Computed values

tetragonal GaRh2CaGe (space group No. 107), neutral missing rhodium atom, 25-atom cell by r2SCAN+rVV10 → near-Fermi-level density of states (DOS, window half-width ≈ 0.4 eV) 0.450 states/eV per atom
Pt4Au5 (space group I4/mmm), (110) surface, 6.0 Å film by HSE06 hybrid DFT (remark: doubtful: it includes the strain energy of another functional's geometry) → E_surf 1.70 J/m²
CaCu2GeSe4 (space group I-42m) by PET-MAD-S 1.6 (machine-learned potential) (remark: without LO-TO splitting) → highest-frequency Γ mode without LO–TO splitting 265 cm⁻¹
L10 RhV by rev-vdW-DF2 (remark: doubtful: it includes the strain energy of another functional's geometry) → formation energy per atom -0.36 eV per atom
Al2GaB3N6 (space group P31m) by DFT (PBEsol) → mean electronic dielectric constant ε∞ 5.118, n_avg (long-wavelength limit, mean over directions) 2.262, signed birefringence (nε − nω) 0.030
Ni7Co2, (11-20)-oriented film, about 8 Å thick ({211} on the underlying cubic axes) by DFT (PBEsol) → computed E_gap 0.00 eV
trigonal FeMg2BaH8 (space group No. 164) by HSE06 hybrid DFT → cell volume per atom 10.2 Å³/atom
ScFeGa3 (space group Pm-3m) by r2SCAN meta-GGA → near-Fermi-level density of states (DOS, window half-width ≈ 0.4 eV) 0.482 states/eV per atom, spin polarization ratio near the Fermi energy -23.82 %, highest spin magnetic moment among all atomic sites 1.276 μB
tetragonal Fe4TaHf5 (space group No. 123), (110) surface plane, 4.4 Å film by r2SCAN meta-GGA → E_surf 2.26 J/m²
monoclinic AgRb2Cl7 (space group No. 12), neutral missing chlorine atom (next to 2 Cl), 40-atom cell by DD-RSH-CAM → net spin magnetization integrated over the cell 1 μB, highest spin magnetic moment among all atomic sites 0.465 μB
orthorhombic Al5Pt2Nb (space group No. 69) by BLYP → near-Fermi-level density of states (DOS, window half-width ≈ 0.4 eV) 0.438 states/eV per atom
HfPdIn2 (space group P4/mmm), Ge substituting for In, 1 in 16 by mBEEF (remark: doubtful: it includes the strain energy of another functional's geometry) → energy of substitution 0.23 eV